Computed values

crystal; symmetry; method; result
orthorhombic Y2SnSi; Amm2; r2SCAN meta-GGA; "yttrium 4d density of states at the Fermi energy per eV per yttrium atom 0.68; tin 5s density of states at the Fermi energy per eV per tin atom 0.005; tin 5p density of states at the Fermi energy per eV per tin atom 0.19; silicon 3p density of states at the Fermi energy per eV per silicon atom 0.18"
orthorhombic SrCaPdPt; Amm2; r2SCAN meta-GGA; "strontium 4d density of states at the Fermi energy per eV per strontium atom 0.17; calcium 3d density of states at the Fermi energy per eV per calcium atom 0.11; palladium 4d density of states at the Fermi energy per eV per palladium atom 0.10; platinum 5d density of states at the Fermi energy per eV per platinum atom 0.092"
tetragonal Ti2V2Rh; I4/mmm; r2SCAN meta-GGA; "titanium 3d density of states at the Fermi energy per eV per titanium atom 0.67; vanadium 3d density of states at the Fermi energy per eV per vanadium atom 1.05; rhodium 4d density of states at the Fermi energy per eV per rhodium atom 0.26"
monoclinic Ca8CuN2; C2/m; r2SCAN meta-GGA; "calcium 3d density of states at the Fermi energy per eV per calcium atom 0.41; copper 3d density of states at the Fermi energy per eV per copper atom 0.030; nitrogen 2p density of states at the Fermi energy per eV per nitrogen atom 0.082"
orthorhombic VFe4Rh; Cmmm; r2SCAN meta-GGA; "vanadium 3d density of states at the Fermi energy per eV per vanadium atom 0.62; iron 3d density of states at the Fermi energy per eV per iron atom 0.51; rhodium 4d density of states at the Fermi energy per eV per rhodium atom 0.35"
tetragonal La2Rh3PtAs4; P-4m2; r2SCAN meta-GGA; "lanthanum 5d density of states at the Fermi energy per eV per lanthanum atom 0.42; lanthanum 4f density of states at the Fermi energy per eV per lanthanum atom 0.10; rhodium 4d density of states at the Fermi energy per eV per rhodium atom 0.70; platinum 5d density of states at the Fermi energy per eV per platinum atom 0.67; arsenic 4s density of states at the Fermi energy per eV per arsenic atom 0.052; arsenic 4p density of states at the Fermi energy per eV per arsenic atom 0.34"
orthorhombic Ti5Ta2Rh; Fmm2; r2SCAN meta-GGA; "titanium 3d density of states at the Fermi energy per eV per titanium atom 1.14; tantalum 5d density of states at the Fermi energy per eV per tantalum atom 1.32; rhodium 4d density of states at the Fermi energy per eV per rhodium atom 0.35"
orthorhombic Sc4CoRh3; Pmmm; r2SCAN meta-GGA; "scandium 3d density of states at the Fermi energy per eV per scandium atom 0.21; cobalt 3d density of states at the Fermi energy per eV per cobalt atom 0.17; rhodium 4d density of states at the Fermi energy per eV per rhodium atom 0.21"